formula & theory & remark & log10 of an upper bound on the high-pressure rate constant in s⁻¹ (200 °C) & log10 of an upper bound on the high-pressure rate constant in s⁻¹ (300 °C) & log10 of an upper bound on the high-pressure rate constant in s⁻¹ (400 °C) \\
\hline
gas-phase reaction SiCl3Br → SiCl2Br + Cl & a collision-limit estimate on ωB97M-V//PBE0-D3(BJ) & not checked against measurements & -32.6 & -23.8 & -17.7 \\